With GGA-PBEsol, we obtain for rhombohedral Sb (R-3m) (at 1 GPa) a relative change in volume ΔV/V_0 of -2.227 %.

With GGA-PBEsol, we obtain for Hf2TaC2N (P-3m1, No. 164) a bulk modulus of 293 GPa.